{"compound": "(H2)_i in a-InGaO (In:Ga = 1:1)", "system": "average over void-adjacent sites, EF = EC, referenced to gas-phase H2", "method": "HISS", "remark": "a learned potential made the glass; not checked against measurements", "formation energy (charge 0, where H2 stays whole) [eV]": 0.23}
{"compound": "cyclo[C(CH3)CH2CH2CHCH](ads) on Ir(111)", "method": "optB88-vdW//rev-vdW-DF2", "remark": "the same calculation in rev-vdW-DF2 missed its lab check", "formation energy (against CH4(g) and H2(g)) [eV]": 4.07}
{"compound": "Rh(CH3)F5 adsorbed on Rh(111)", "method": "rev-vdW-DF2", "remark": "this method missed its lab check; some starts fell apart, so it may be short-lived", "formation energy (against Rh(s), CH4(g), HF(g) and H2(g)) [eV]": 2.81}
{"compound": "CH adsorbed on Si-terminated C54-TiSi2(111)", "method": "optB88-vdW//rev-vdW-DF2", "remark": "the same calculation in rev-vdW-DF2 missed its lab check", "formation energy (against CH4(g) and H2(g)) [eV]": 1.12}
{"compound": "cyclo[CH(SiI)CHCHCHCH]/NiSi2(111) adsorption system (Si-terminated surface)", "method": "RPBE//rev-vdW-DF2", "remark": "the same calculation in rev-vdW-DF2 missed its lab check", "formation energy (against HI(g), SiH4(g), CH4(g) and H2(g)) [eV]": 5.89}
{"compound": "one absorbed water molecule (undissociated or split into a hydroxyl pair) in an amorphous oxide with cation ratio In:Ga:Zn = 1:2:1", "system": "mean over sites beside voids, Fermi level at the conduction band minimum, against water vapour", "method": "HISS", "remark": "a learned potential made the glass; not checked against measurements, and a related check on crystals missed; without dispersion", "formation energy (charge 0, as two hydroxyls) [eV]": -1.01, "formation energy (charge 0, as a whole molecule) [eV]": -0.48}
{"compound": "SiN(ads) on NbSi2(10-12) with Si termination", "method": "r2SCAN+rVV10//rev-vdW-DF2", "remark": "the same calculation in rev-vdW-DF2 missed its lab check", "formation energy (against NH3(g), SiH4(g) and H2(g)) [eV]": -0.94}
{"compound": "near-interfacial Si-site C in the SiO2/4H-SiC(1-100) system", "system": "5.5 Å into the 4H-SiC from interface 1, at a site bonded to 4 C, Fermi level at the VBM of 4H-SiC, against graphite and Si", "method": "r2SCAN", "remark": "one site in one model; not checked against measurements", "formation energy (charge 0) [eV]": 3.86}
{"compound": "Mo(cyclo[C(CHCH3)CHCHCHCHCH]) on the Mo(110) surface", "method": "RPBE//rev-vdW-DF2", "remark": "the same calculation in rev-vdW-DF2 missed its lab check", "formation energy (against Mo(s), CH4(g) and H2(g)) [eV]": 9.24}
{"compound": "O vacancy in the vicinity of the a-InGaZnO4/a-SiO2 interface", "system": "with the Fermi level at the a-InGaZnO4 VBM and O2 molecules as reference state, 5.4 Å into a-InGaZnO4 from interface 1, bonds to 2 gallium, 1 indium and 1 zinc", "method": "r2SCAN", "remark": "one site in one model; not converged with the cell's size; a lower structure may be missing; not checked against measurements", "formation energy (charge +2) [eV]": -0.09}
{"compound": "Hf(NH3)I3 on Hf/N-terminated HfN(100)", "method": "r2SCAN+rVV10//rev-vdW-DF2", "remark": "the same calculation in rev-vdW-DF2 missed its lab check; the program warned about an electronic state", "formation energy (against Hf(s), HI(g), NH3(g) and H2(g)) [eV]": -8.67}
{"compound": "atomic Ru adsorbed on Ru(0001) precovered with 7.9 SiF per nm²", "system": "1.02 nm² cell", "method": "optB88-vdW//rev-vdW-DF2", "remark": "the same calculation in rev-vdW-DF2 missed its lab check on clean surfaces; the layer has a lower arrangement that the search missed; the search may have missed a lower arrangement of the layer", "formation energy (against Ru(s)) [eV]": 0.76, "change in adsorption energy from the clean surface (positive if weaker) [eV]": -0.49}